First-principles data

Calculations on As3 Be4 K1 (P4/mmm) with r2SCAN-L yield a calculated widest gap near the Fermi level of 0.754 eV and a calculated gap between filled and empty levels of 0.754 eV.
Calculations on Ga1 Rh1 Ru1 Zr1 (F-43m) with r2SCAN+D3(BJ) yield a density of states within about 0.4 eV of the Fermi level of 0.141 states/eV per atom.
Calculations on a neutral Ga vacancy (next to 1 In and 3 Se) in InGa3Se3S (R3m) (32-atom cell, from the pure elements) with r2SCAN+D3(BJ) yield a formation energy of 2.7 eV.
With DFT (PBEsol), we obtain for Al3 In2 P5 (C2) (remark: without LO-TO splitting) a highest zone-center phonon frequency of 436 cm-1.
With DFT (PBEsol), we obtain for the neutral Cs vacancy (V(Cs)) (5-fold site) in Cs2 F4 O1 Te1 (Cmcm) (supercell of 32 atoms) a net spin moment of the cell of 1 μB and a largest spin moment on one atom of 0.080 μB.
Calculations on the (1 1 0) surface of Fe1 Pt5 Zn4 (P4/mmm) (7.9 Å thick) with HSE12 yield a net magnetic moment of 0.4 μB/atom.
Calculations on Zn incorporated on the Ni sublattice (Zn(Ni)) in Mg1 Ni4 Sc1 (F-43m) (1-in-16 replacement) with r2SCAN+rVV10 (remark: doubtful: it includes the strain energy of another functional's geometry) yield a substitution energy of -0.1 eV.
With r2SCAN+D3(BJ), we obtain for Sb incorporated on the Se sublattice (Sb(Se)) (site 1 of 7) in Mo3 Se7 Ta1 Te1 (P1) (1-in-14 replacement) a lattice constant a of 3.395 Å, a lattice constant b of 5.874 Å, a lattice constant c of 13.35 Å, a mean distance from the doped site to its 3 nearest neighbours of 2.717 Å and a change in volume per atom of 0.205 %.
Calculations on neutral S on the Te site (S(Te)) (site 2 of 3) in S5 Sn4 Te3 (Pm) (24-atom host supercell, chemical potentials taken from the elemental phases) with r2SCAN+D3(BJ) yield a formation energy of -0.8 eV.
Calculations on a neutral Ge vacancy in ZrCuGaGe (P4/nmm) (32-atom cell) with optPBE-vdW yield a density of states within about 0.4 eV of the Fermi level of 0.552 states/eV per atom.
Calculations on the (1 1 0) surface of Co1 Ni2 Pt1 (P4mm) (3.7 Å thick) with hybrid DFT (HSE06) yield a net magnetic moment of 1.1 μB/atom.
Calculations on S2 Se1 Sn3 Te1 (P-1) with DFT (r2SCAN) yield a density of states within about 0.4 eV of the Fermi level of 0.337 states/eV per atom.
With DFT (LDA), we obtain for the (110) surface of tetragonal GeP (I4mm) (7.5 Å film) a work function of 4.8 eV.
With MACE-MPA-0 (machine-learned potential), we obtain for Pt substituting for Pd in SrPd4Al8 (C2/m) (1 in 8) a substitution energy of -0.4 eV.
With DFT (PBEsol), we obtain for Cr incorporated on the Ir sublattice (Cr(Ir)) in Ca1 Ir1 O3 (P6_322) (1-in-6 replacement) a density of states within about 0.4 eV of the Fermi level of 0.415 states/eV per atom, a spin polarisation near the Fermi level of -22.35 %, a net spin moment of the cell of 0.385 μB and a largest spin moment on one atom of 1.288 μB.
With WC, we obtain for the (10-10) surface of Pb5 S4 Se2 Sn1 (P-3m1) (10.9 Å thick) an ionization energy of 4.6 eV.
Calculations on the (11-20) surface of Mg4IrPtIn2 (P-6m2) (11.5 Å film) with DFT (r2SCAN) yield a mean distance to the nearest neighbour of 2.677 Å, a distance between the film's outermost nuclei of 9.862 Å and a shortest distance between two atoms of 2.576 Å.
With DFT (PBEsol), we obtain for F6 Ni1 Rh1 (P312) an elastic constant C13 of 59.94 GPa, an elastic constant C33 of 131.9 GPa, an elastic constant C44 of 61.74 GPa, a largest spin moment on one atom of 1.731 μB, a Poisson's ratio (Hill average) of 0.263 and a longitudinal speed of sound in a polycrystal of 5.109 km/s.
Calculations on Al substituting for Zr (site 1 of 2) in Zr2WTi2C5 (R3m) (1 in 8) with r2SCAN+SOC yield a density of states within about 0.4 eV of the Fermi level of 0.216 states/eV per atom.
Calculations on Ca1 O5 V2 (P2_1/m) with DFT (PBEsol) (remark: doubtful: it relaxed to a cell whose proportions differ from the given one's by over 8%) yield a largest spin moment on one atom of 0.691 μB.
With DFT (r2SCAN), we obtain for the (11-20) surface of Cd3 S4 Zn1 (R3m) (6.0 Å thick) an ionization energy of 6.1 eV.
Calculations on Ca incorporated on the Ba sublattice (Ca(Ba)) (site 1 of 2) in Ba4 La3 Te8 Y1 (R-3m) (1-in-8 replacement) with PET-OMat-S (machine-learned potential) yield a substitution energy of 0.8 eV.
With hybrid DFT (HSE06), we obtain for Mo incorporated on the Ta sublattice (Mo(Ta)) (site 1 of 2) in Nb4 Ta3 (I4/mmm) (1-in-15 replacement) a substitution energy of -0.3 eV.
With hybrid DFT (HSE06), we obtain for Bi2InS4I (C2/m) a shortest distance between two atoms of 2.542 Å.